Relaxed structures from a DFT study of Pt on Ta's site in TaC (Fm-3m)

They can include metastable forms and reference structures, such as a clean host or a free molecule. Learned potentials proposed many of the starting structures, and made any amorphous part.

A periodic cell (C64PtTa63), relaxed in PBEsol:
128
Lattice="0 8.8778 8.8778 8.8778 0 8.8778 8.8778 8.8778 0" pbc="T T T"
Pt 0.004 0.006 0.011
Ta 2.213 0.001 2.215
C 2.216 2.219 2.218
C 4.437 4.44 2.22
C 6.657 6.661 2.218
Ta 8.875 6.662 2.215
C 8.874 8.879 2.241
Ta 4.437 0.001 4.439
C 4.437 2.222 4.438
C 2.218 4.44 4.438
Ta 4.437 4.44 4.439
C 6.654 4.441 4.438
Ta 8.875 4.439 4.438
C 4.437 6.658 4.439
Ta 6.658 6.663 4.44
C 8.876 6.663 4.433
Ta 11.093 6.661 4.44
C 6.659 8.879 4.434
C 11.092 8.879 4.432
Ta 6.658 11.096 4.44
C 8.875 11.096 4.433
Ta 11.093 11.097 4.44
Ta 8.876 8.879 4.505
Ta 6.658 0.001 6.659
C 6.657 2.22 6.658
Ta 8.876 2.217 6.659
C 4.437 4.441 6.656
Ta 6.659 4.442 6.66
C 8.876 4.436 6.661
Ta 11.092 4.442 6.659
C 2.217 6.66 6.658
Ta 4.439 6.662 6.66
C 6.655 6.659 6.657
Ta 8.875 6.654 6.652
C 11.096 6.659 6.657
Ta 13.312 6.662 6.66
C 4.432 8.879 6.661
Ta 6.651 8.879 6.653
C 8.877 8.879 6.674
Ta 11.103 8.88 6.651
C 13.319 8.879 6.662
Ta 4.438 11.096 6.66
C 6.655 11.099 6.657
Ta 8.876 11.105 6.653
C 11.096 11.099 6.657
Ta 13.312 11.097 6.659
Ta 6.659 13.316 6.66
C 8.875 13.323 6.662
Ta 11.092 13.315 6.659
Ta 6.658 2.218 8.877
C 8.875 2.238 8.876
Ta 11.091 2.218 8.877
C 6.66 4.436 8.877
C 11.091 4.435 8.877
Ta 13.314 4.442 8.877
Ta 8.877 4.504 8.877
C 4.431 6.663 8.877
Ta 6.651 6.654 8.877
C 8.877 6.676 8.879
Ta 11.103 6.653 8.877
C 13.319 6.664 8.877
Ta 15.536 6.663 8.877
C 2.236 8.879 8.876
Ta 4.502 8.879 8.877
C 6.672 8.879 8.878
Ta 8.873 8.879 8.874
C 11.079 8.88 8.878
Ta 13.253 8.879 8.877
C 15.523 8.879 8.876
C 4.431 11.095 8.877
Ta 6.65 11.105 8.877
C 8.876 11.083 8.878
Ta 11.103 11.107 8.877
C 13.32 11.095 8.877
C 6.66 13.323 8.877
Ta 8.877 13.255 8.878
C 11.091 13.324 8.877
Ta 13.313 13.317 8.876
C 8.874 15.524 8.876
Ta 11.091 15.54 8.877
Ta 8.875 2.218 11.092
Ta 6.657 4.442 11.095
C 8.875 4.434 11.093
Ta 11.094 4.442 11.095
Ta 4.438 6.661 11.094
C 6.656 6.659 11.097
Ta 8.876 6.653 11.105
C 11.095 6.659 11.097
Ta 13.312 6.661 11.095
C 4.431 8.879 11.093
Ta 6.651 8.88 11.104
C 8.877 8.88 11.08
Ta 11.103 8.879 11.106
C 13.32 8.879 11.092
Ta 15.536 8.879 11.093
Ta 4.438 11.097 11.095
C 6.655 11.099 11.097
Ta 8.875 11.107 11.104
C 11.096 11.099 11.097
Ta 13.313 11.097 11.095
C 15.535 11.098 11.096
Ta 6.657 13.316 11.094
C 8.876 13.324 11.093
Ta 11.094 13.316 11.095
C 13.314 13.318 11.098
C 11.094 15.539 11.096
Ta 8.875 4.442 13.316
Ta 6.658 6.662 13.314
C 8.875 6.664 13.321
Ta 11.093 6.661 13.313
C 6.66 8.879 13.32
Ta 8.877 8.879 13.256
C 11.091 8.879 13.322
Ta 13.312 8.879 13.315
Ta 6.658 11.097 13.313
C 8.876 11.094 13.321
Ta 11.093 11.097 13.314
C 13.315 11.1 13.317
C 11.097 13.318 13.316
Ta 13.316 13.318 13.317
C 15.533 13.318 13.316
C 13.314 15.536 13.316
Ta 8.876 6.663 15.536
C 8.875 8.879 15.526
Ta 11.091 8.879 15.537
C 11.094 11.097 15.537
C 13.314 13.318 15.534
C 15.534 15.538 15.536
